First-principles data

Compound	Space group	Theory	Tuned fraction of short-range exact exchange [%]	Quadratic spread of the Wannier function used to tune the functional [Å²]
ZrPbTl2S4	C2/c, monoclinic	an optimally tuned hybrid (PBE-based)	21.8	4.99